| formula | space group | case | functional | remark | result | measured |
|---|---|---|---|---|---|---|
| TaNbC2 | P4/mmm | (110) surface, 4.4 Å film | PBEsol | - | ⟨dNN⟩ 2.131 angstrom; slab thickness between the outermost nuclei 2.265 angstrom; shortest interatomic distance 2.115 angstrom | - |
| hcp cadmium metal | - | (0001)-oriented surface, slab thickness = 13.2 Å | PBEsol | - | surface energy 0.5 J/m^2 | Cd (phase not stated): mean surface energy 0.67 J/m² (573 K) |
| Ga6PAs5 | Cm, #8 | (010)-oriented surface, slab thickness = 12.1 Å | PBE+D3(BJ) | doubtful: it includes the strain energy of another functional's geometry | surface energy 0.8 J/m^2 | - |
| Ge5SiN8 | R-3m, #166 | neutral nitrogen-site vacancy (next to 4 Ge), 28-site supercell, all Δμ = 0 relative to the elemental phases | PBEsol | - | energy of formation 2.7 eV | - |
| α-zirconium monosilicide | - | (100)-oriented surface, slab thickness = 10.5 Å | PBEsol | - | calculated band gap Eg 0.0 eV | bulk ZrSi (B27, Pnma): band gap 0 eV (metallic, no gap) |
| ZnPTe3 | C2/m | sheet, 2 layers | PBE+D2 | - | valence band maximum below the vacuum level 4.8 eV | - |
| V2Al5 | P4/mbm | (100) surface, 13.4 Å film | PBEsol | - | ⟨dNN⟩ 2.631 angstrom; slab thickness between the outermost nuclei 12.55 angstrom; shortest interatomic distance 2.578 angstrom | - |
| In2GaSb3 | Imm2, #44 | (010)-oriented surface, slab thickness = 13.5 Å | HSE03 | - | valence band maximum below the vacuum level 4.7 eV | - |